{"formula": "a-InGaZnO (In:Ga:Zn = 2:3:1)", "case": "Zn atom (neighbours O at 1.85, 1.96 and 2.04 Å; H at 1.65 Å; nearest metal Zn at 2.68 Å; 1.65 Å from the defect) at an O vacancy holding one H (charge +1; as H on metal; the missing O was bonded to 1 In, 1 Ga and 2 Zn; nearest metals Zn at 1.9 Å, Zn at 2.0 Å, Ga at 2.1 Å, In at 2.4 Å and In at 3.3 Å)", "xc": "r²SCAN", "remark": "not checked against measurements; a learned potential made the glass; without the cell's charged background, about 0.2 eV higher per unit of positive charge; with the core hole its sign may differ", "ΔEB(Zn 1s, initial state) with respect to the pristine-film Zn average [eV]": 0.68, "Zn 1s BE shift (initial state only, same atom, defective minus pristine) [eV]": 0.69}
{"formula": "wurtzite ZnO with indium substituted on 12.5% of cation sites and a compensating cation-vacancy concentration of 6.25% of cation sites", "case": "stress-free, one quasi-random Zn39In6O48 cell, uniform polarization reversal through the layered hexagonal structure", "xc": "r2SCAN+rVV10", "remark": "this method missed its lab check; real films switch at far lower fields", "Ec (intrinsic, max. path slope, forward) [MV/cm]": 10.1, "Ec (intrinsic, max. path slope, backward) [MV/cm]": 6.9}
{"formula": "ScAl", "sg": "Pm-3m", "case": "Pd impurity, rich limits set by the pure elements or spontaneous vacancies, ignoring other compounds", "xc": "optB86b-vdW on r2SCAN geometries", "remark": "the same calculation in r2SCAN missed its lab check; this route is in doubt", "equilibrium Ea for Al-vacancy-assisted diffusion from the ground-state site, Sc-rich [eV]": 2.83, "equilibrium activation energy Q for diffusion via Al vacancies in the Al-rich limit, measured from its lowest-energy site [eV]": 4.58}
{"formula": "amorphous In-Zn oxide (In:Zn = 2:1)", "case": "O atom (bonded to 3 In and 1 Zn; 3.28 Å from the defect) at two interstitial H from a split H2 (charge 0; as one H on metal and a hydroxyl; the metals nearest to either H are Zn at 1.8 Å, In at 2.0 Å, Zn at 2.5 Å, In at 2.6 Å and In at 2.6 Å)", "xc": "r²SCAN", "remark": "not checked against measurements; a learned potential made the glass; with the core hole its sign may differ", "ΔEB(O 1s, initial state) with respect to the pristine-film O average [eV]": 0.16, "O 1s BE shift (initial state only, same atom, defective minus pristine) [eV]": 0.20}
{"formula": "O_i near the m-HfO2(001)/a-SiO2 interface", "case": "0.1 Å into the amorphous SiO2 from interface 2, bonded to 2 Si at charge 0, bonded to 2 Si at charge -2, Fermi level at the VBM of monoclinic HfO2, against O2 molecules", "xc": "r²SCAN", "remark": "one site in one model; includes a wider rearrangement of the stack; the defect moves or rebonds away from this site; its depth differs with its charge; not checked against measurements", "formation energy, charge state -2 [eV]": 2.30}
{"formula": "dissociation of adsorbed MoO2Cl2 into adsorbed MoO2Cl and Cl on CO-precovered Mo(110) (7.1 CO per nm²)", "case": "1.12 nm² cell", "xc": "harmonic transition-state theory on r2SCAN+rVV10//rev-vdW-DF2", "remark": "the same calculation in rev-vdW-DF2 missed its lab check on clean surfaces' barriers; it may split as it lands; may be too fast, as any rise to the separated fragments isn't counted", "log10 of the rate constant of the forward reaction in s⁻¹ at 200 °C": 11.4, "log10 of the rate constant of the forward reaction in s⁻¹ at 300 °C": 11.7, "log10 of the rate constant of the forward reaction in s⁻¹ at 400 °C": 11.8}
{"formula": "C", "sg": "Fd-3m", "case": "Pd on C's site, charge -1, spin 3/2, about Td symmetry, nucleus: Pd with 12 C at 1.87 to 2.58 Å, part of the defect and with the most spin", "xc": "PBEsol on HSE06 geometries", "remark": "transition-metal guests' couplings missed their lab check; the orbital term is left out, and may be large", "axial term (A∥ − a)/2 of the hyperfine interaction with the palladium-105 nucleus [MHz]": 0.00}
{"formula": "baddeleyite (ZrO2)", "case": "N_O–Ti_Zr center, in its lowest form at each charge", "xc": "DD-r2SCAN", "remark": "not checked against measurements", "trace of the relaxation volume tensor for q = +2, EF at the VBM [Å³]": -3.3, "relaxation volume ΔV_rel of the +2 charge state, Fermi energy at the conduction band edge [Å³]": -2.6}
{"formula": "RhAl", "sg": "Pm-3m", "case": "random distribution of W on the Rh sublattice, 6.1 per 100 lattice sites, or 12% of the Rh sites", "xc": "GGA-PBEsol", "density of states at the Fermi level [states/(eV atom)]": 0.29}
{"formula": "W(110) (clean)", "case": "band of the skeletal bend at C bonded to three C and Ru (the 3rd highest in wavenumber of 3 such; 2 modes per cell) at the reacting site after the step Ru(dmbd)(CO)3 → Ru(dmbd)(CO)2* + CO* (dmbd = 2,3-dimethylbutadiene), 1.1 nm² cell", "xc": "r2SCAN+rVV10", "remark": "such values missed their lab check in r2SCAN+rVV10; the product may have lower forms", "harmonic vibrational frequency of the band's lowest mode [cm-1]": 437, "harmonic frequency ω of the band's highest-frequency mode [cm-1]": 447}
{"formula": "AlN", "case": "B_Al–Ca_Al center, charge 0, spin 1/2, about Cs symmetry, nucleus: N with 1 B at 1.44 Å, 2 Al at 1.89 Å and 1 Ca at 2.25 Å, 3.36 Å from the atom with the most spin", "xc": "r2SCAN on HSE06 geometries", "quadrupolar coupling constant CQ for nitrogen-14 [MHz]": 1.02, "Voronoi atomic spin population ρ [electrons]": 0.029}
{"formula": "a-InGaZnO (In:Ga:Zn = 1:1:4)", "case": "O atom (bonded to 2 In and 2 Zn; 3.18 Å from the defect) at an O vacancy with one H 3.8 Å away (charge -1; as H on metal; the missing O was bonded to 1 In, 1 Ga and 2 Zn; the metals nearest to the vacant site are Zn at 1.6 Å, In at 1.6 Å, Zn at 2.1 Å, Zn at 2.4 Å and Ga at 2.9 Å)", "xc": "HSE06 on r2SCAN geometries", "remark": "such values missed their lab check; a learned potential made the glass; it may ionize in a larger cell; metals trap two of the electrons, and in HSE06 such forms are almost never as stable as charge +1", "¹⁷O NMR quadrupolar coupling parameter C_Q [MHz]": 4.88}